ZnCdSe2 (P-4m2)
functional: DFT (PBE)
volume: 26.6 Å³/atom

HfSiC₂ (No. 186), (112̄0) surface plane, film thickness 8.3 Å
functional: DFT (PBEsol)
electron affinity: 2.83 eV

Si (silicon), (001) surface plane, H-terminated 5.5 Å slab
functional: WC
ionization energy: 5.37 eV

ThCr2Si2-type BaRu₂As₂, P incorporated on the As sublattice (PAs), substituted fraction x = 1/10
functional: DFT (PBE)
lattice constant a: 4.182 Å
lattice constant c: 12.31 Å
mean distance from the doped site to its 4 nearest neighbours: 2.314 Å
change in volume per atom: -0.755 %

CsCl-type YAu, (110) surface plane, film thickness 10.2 Å
functional: PET-OMAD-S (machine-learned potential)
surface energy: 0.93 J/m2

scandium titanium nitride ScTiN₂ (No. 59), (010) surface plane, film thickness 8.8 Å
functional: DFT (PBE)
work function: 2.65 eV

potassium scandium bromide KScBr₄ (No. 65), (010) surface plane, film thickness 15.9 Å
functional: DFT (PBEsol)
ionization energy: 6.24 eV

SiC (C2/m), (100) surface, 19.9 Å film
functional: DFT (r2SCAN)
electron affinity: 3.47 eV
observed: SiC (4H, P63mc): electron affinity = 3.2 eV